* HfZr₂TaSe₈ (P2/m), selenium-site antimony (SbSe) (site 3 of 4), sublattice concentration 1/16: rev-vdW-DF2 electronic density of states near the Fermi level (within about 0.4 eV) 0.283 states/eV per atom
* Y₂Pt₂In₃ (001) surface (C2/m), 6.8 Å thick film: r²SCAN+SOC (remark: doubtful: it includes the strain energy of another functional's geometry) surface energy 1.0 J m-2
* Sc₄B₇C (P6/mmm), two widely spaced dopants: HISS (remark: doubtful: it includes the strain energy of another functional's geometry) E_int of the pair (< 0 for attraction) -0.085 eV
* RbLiTe (P4/nmm): r2SCAN G_VRH 11.10 GPa, aggregate Young's modulus Y (VRH) 27.95 GPa, second-order elastic constant C11 37.72 GPa, second-order elastic constant C12 9.23 GPa, second-order elastic constant C13 12.68 GPa, second-order elastic constant C33 29.84 GPa
* YNi₂Zn₄ (001) surface (P4₂/mnm), 6.0 Å thick film: LDA (remark: doubtful: it includes the strain energy of another functional's geometry) surface energy 2.0 J m-2
* NaCl-type MgSe, magnesium-site calcium (CaMg), sublattice concentration 1/27: HSE06 substitution energy -1.4 eV
* Na₃AgAu₂C₆ (C2/m): HSE06 G_VRH 21.75 GPa, aggregate Young's modulus Y (VRH) 55.88 GPa, excess enthalpy over a mechanical mixture of P4/mmm NaAgC₂ and P4/mmm NaAuC₂ -2.090 meV atom⁻¹, ν_VRH 0.285, aggregate compressional wave velocity VP 3.909 km s⁻¹, polycrystalline shear wave velocity 2.145 km s⁻¹
* Ti₅Se₄ (I4/m), titanium-site tantalum (TaTi) (12-fold site), sublattice concentration 1/15: r2SCAN substitution energy 0.5 eV